hybrid DFT (HSE06) run on single hydrogen atom at an oxygen vacancy site in a-SnO₂ (remark: a learned potential made the glass; not checked against measurements; leaves out levels buried in the valence band; some of its traps are shallow in r2SCAN, and may ionise in a larger cell) finished: σ of the occupied KS defect level over sites, charge -1 = 0.46 eV
DFT (r2SCAN) run on interstitial Ti in amorphous Si₂N₂O, charge q = +2, E_F − E_VBM = E_g/2, mean of the per-cell minimum-energy sites (remark: not checked against measurements; a learned potential made the glass; the guest binds to a flaw of the glass in some cells) finished: solution energy relative to bulk Ti = 0.30 eV, solution energy with a gas-phase Ti atom as reference = -4.35 eV
PBEsol ΔSCF on r²SCAN+rVV10 geometries run on F/Si(100)-(2×1) (1 ML, one F per dimer atom), surface F atom (bonded to Ti of the adsorbate; 0.4 Å above the adsorbate-free surface's top heavy atom) beside reacted Ti(NMe2)4 (split into C6H18FN3Ti (with F from the slab, with no bond to the surface) and C2H6N (on Si)), surface coverage 0.85 nm⁻² (remark: its lab check passed, but had no case like this; other products may be lower) finished: F 1s binding energy (referenced to the vacuum level of the adsorbate-free surface, calibrated to one measured line) = 689.92 eV
ωB97M(2) with measured sublimation enthalpies run on reaction Ni(EtCp)2(g) → Ni(s) + 2 cyclo[C(CHCH3)CHCHCHCH](g) + H2(g) (remark: the same calculation in ωB97M-V missed its lab check) finished: 298 K reaction enthalpy = 2.49 eV
RPBE//rev-vdW-DF2 run on surface reaction RhCl(CO)* → RhCl* + CO* on the (011) face of MnP-type RhSi (lattice axes ordered b < a < c) with Si termination and 15.2 preadsorbed Si per nm², A = 1.58 nm² (remark: the surface itself rearranges; the barrier may be too high, as the path starts above the reactants' lowest state) finished: reverse activation barrier from the separately adsorbed products = 0.38 eV
HSE06-D3//r²SCAN+rVV10 run on adsorbed O₃ on a bare monoclinic WO₃ (001) surface, undissociated, 0.92 molecules/nm² finished: adsorption energy E_ads (negative = exothermic) = -0.42 eV
DFT (LDA) run on perovskite CaTiO3 with 1 Sc for Ti and 1 interstitial H in 8 formula units, lowest arrangement found, stress-free, space group P1, pseudocubic axes a ≤ b ≤ c (remark: the same calculation in r2SCAN+rVV10 missed its lab check; the cell is polar, so this may be a frozen ferroelectric's response) finished: soft-mode wavenumber along a = 70 cm⁻¹, soft-mode frequency along the b axis = 86 cm⁻¹, ω_soft (E ∥ c) = 150 cm⁻¹, soft-mode share of the a-axis lattice permittivity = 0.50, soft-mode fraction of the ionic dielectric tensor component ε_ion,bb = 0.47, fraction of the c-axis ionic permittivity due to the soft mode = 0.20
hybrid DFT (HSE06) run on monoclinic zirconium(IV) oxide, (V_O + Si_Zr) complex, charge +1, spin 1/2, on the O site with 3 Zr at a mean 2.09 Å, about C1 symmetry, nucleus: Zr with 6 O at 2.03 to 2.29 Å, with the most spin (remark: not checked against measurements; this charge is never the stable one) finished: ⁹¹Zr quadrupole coupling constant C_Q = -47.1 MHz, asymmetry parameter of the electric-field-gradient (EFG) tensor = 0.75
DFT (r2SCAN) run on amorphous Ga-Zn oxide (Ga:Zn = 1:1), O atom (bonded to 3 Ga and 1 Zn; 3.49 Å from the defect) at an O vacancy holding one H (charge +1; as H on metal; the missing O was bonded to 1 Ga and 3 Zn; nearest metals Zn at 1.9 Å, Zn at 1.9 Å, Ga at 2.0 Å, Zn at 2.4 Å and Zn at 3.7 Å) (remark: not checked against measurements; a learned potential made the glass; without the cell's charged background, about 0.2 eV higher per unit of positive charge; with the core hole its sign may differ) finished: initial-state O 1s core-level binding energy shift relative to the O average in the defect-free film = -0.04 eV, initial-state O 1s core-level shift (CLS) from the same atom's binding energy in the pristine structure = 0.11 eV
RPBE at r²SCAN's lattice run on gallium monoarsenide, (Hᵢ + B_Ga) complex, charge -1, C3v symmetry, local vibrational mode: the 3rd highest of 4, 2-fold degenerate finished: ω_harm (64-site cell, 1 k-point) = 551 cm⁻¹
HSE06 on r²SCAN geometries run on amorphous Ga-Zn-O with Ga:Zn = 2:1, O atom (bonded to 2 Ga and 1 Zn; 3.92 Å from the defect) at an O vacancy holding two H (charge 0; as two H on metals; the missing O was bonded to 3 Ga; nearest metals Ga at 1.8 Å, Ga at 2.1 Å, Ga at 2.2 Å, Zn at 3.4 Å and Ga at 3.5 Å) (remark: such values missed their lab check; a learned potential made the glass) finished: NQCC C_Q for ¹⁷O = 4.41 MHz
rev-vdW-DF2 run on (NH₂ + H)/AlN(101̄0) at full coverage (one NH₂ atop each surface Al, one H atop each surface N), band of the Al-N stretch of NH2 bonded to Al (mixed with the rock of NH2 bonded to Al; motion of the slab's own bonds; 5 modes per cell) at the reacting site after the step N-H* + MoO2Cl2 → N-MoO2Cl* + HCl, simulation cell of 0.9 nm² (remark: not checked against measurements; the product may have lower forms) finished: out-of-plane IR intensity per cell = 34 km/mol